r2SCAN+D3(BJ)-ATM gives a freestanding sheet of monoclinic ordered InTe0.25Se0.375S0.375 [No. 8] (2-layer slab) a CBM effective mass of 0.20 m0.
r2SCAN+rVV10 gives a freestanding sheet of monoclinic ordered Hf0.6Zr0.4S0.4Se1.6 [No. 8] (number of layers: 1) (remark: doubtful) a CBM effective mass of 0.39 m0.
LDA predicts that monoclinic ordered In0.2Al0.8P0.4As0.6 [No. 8] (remark: doubtful) has a CBM effective mass of 0.34 m0.
In experiments on Si3N4 (amorphous), the electron mass is 0.5 m_e (film, approximate value). SOGGA predicts that spinel Si3N4 has a CBM effective mass of 0.38 m0.
SOGGA11 gives Sr4Nb3SbO14 [Cm] a CBM effective mass of 1.56 m0.
PBEsol gives Bi2SiO5 [Cmc21] (remark: doubtful) a CBM effective mass of 0.55 m0.
PBEsol gives orthorhombic WMnAl2O8 [No. 65] a CBM effective mass of 0.96 m0.
PBEsol gives monoclinic ScLu3H4O4Se4 [No. 8] a CBM effective mass of 1.20 m0.
TM predicts that tetragonal AgSrBaSbO6 [No. 82] (remark: doubtful) has a CBM effective mass of 1.86 m0.
TASK predicts that a sheet of Th2S2SeH2 [R-3m] (1 layer) has a CBM effective mass of 0.84 m0.
PBEsol predicts that monoclinic AgCsS3 [No. 15] has a CBM effective mass of 0.42 m0.
r2SCAN+rVV10 gives Mg2MnBr6 [P-31m] (remark: doubtful) a CBM effective mass of 2.35 m0.
GAM gives orthorhombic ZnPb3SSe3 [No. 38] (remark: doubtful: it relaxed to a cell whose proportions differ from the given one's by over 8%) a CBM effective mass of 0.38 m0.
r2SCAN+D3(BJ) gives monoclinic InK4Br2Cl3 [No. 12] (remark: doubtful) a CBM effective mass of 0.69 m0.
rVV10 predicts that rhombohedral Bi2PbS4 [No. 166] has a CBM effective mass of 0.21 m0.
r2SCAN+D3(BJ)-ATM gives Ba5SrS4O2 [C2/m] a CBM effective mass of 0.52 m0.
LDA predicts that RbSc5Te4Se4 [Cm] (remark: doubtful) has a CBM effective mass of 0.54 m0.
HSE06 gives monoclinic BaSiSe3 [No. 12] a CBM effective mass of 0.71 m0.
r²SCAN predicts that monoclinic CrSrBaO4 [No. 11] has a CBM effective mass of 1.33 m0.
AK13 predicts that Al5P3Sb2 [Imm2] has a CBM effective mass of 0.48 m0.
r²SCAN gives rhombohedral Au3Rb2CsAs2 [No. 166] (remark: doubtful) a CBM effective mass of 0.35 m0.
HSE06+D3 predicts that Ag2CdP2S6 [C2/c] has a CBM effective mass of 0.28 m0.
PBEsol predicts that monoclinic CrCuBaTeS2 [No. 11] (remark: doubtful: the gap is so narrow that the bands may be inverted) has a CBM effective mass of 0.57 m0.
r2SCAN+D3(BJ) gives monoclinic Ga5InTeSeS4 [No. 8] (remark: doubtful) a CBM effective mass of 0.40 m0.
PBEsol predicts that triclinic ordered OsSbTe0.75S0.25 [No. 1] has a CBM effective mass of 0.59 m0.
r²SCAN gives monoclinic Al2B4AsP3Sb2 [No. 8] (remark: doubtful) a CBM effective mass of 0.46 m0.
sX-LDA gives monoclinic SnHf2S4Se2 [No. 8] (remark: doubtful) a CBM effective mass of 0.64 m0.
PBEsol+D3(BJ) predicts that Sb2S2Te [R3m] has a CBM effective mass of 0.52 m0.
rVV10 gives a freestanding sheet of triclinic CuS2C2O6F6 [No. 2] (number of layers: 1) (remark: doubtful) a CBM effective mass of 2.71 m0.
r2SCAN+rVV10 gives a freestanding sheet of rhombohedral Mg2SeI2 [No. 166] (2-layer slab) a CBM effective mass of 0.31 m0.
rVV10 predicts that a freestanding sheet of monoclinic In2S3 [No. 8] (2-layer slab) (remark: doubtful) has a CBM effective mass of 0.41 m0.
HISS gives a freestanding sheet of orthorhombic ordered ScOCl0.5Br0.5 [No. 25] (3-layer slab) a CBM effective mass of 1.17 m0.